Compound	Symmetry	Case	Method	Remark	Surface energy per unit area [J m⁻²]
trigonal Sc3C2Cl	#164	(0001)-oriented surface, terminated at a different atomic plane	r²SCAN+rVV10	may be polar	1.36
tetragonal La3Ni8P8	#123	(103)-oriented surface, NSP calculation	r²SCAN	-	1.02
tetragonal CoFeN2	#115	(101)-oriented surface	r²SCAN	-	1.28
orthorhombic LaMg2Ru	#63	(010)-oriented surface	r²SCAN	-	1.01
tetragonal Co2FeAl	#123	(102)-oriented surface	r²SCAN	-	2.48
monoclinic Ba5SrO6	#12	(10-1)-oriented surface	r²SCAN	-	0.41
rhombohedral CuGeAsTe	#160	(0001)-oriented surface	r²SCAN+rVV10	-	0.59
ScHfRe3Al	P63mc	(10-11) surface	r²SCAN	-	2.74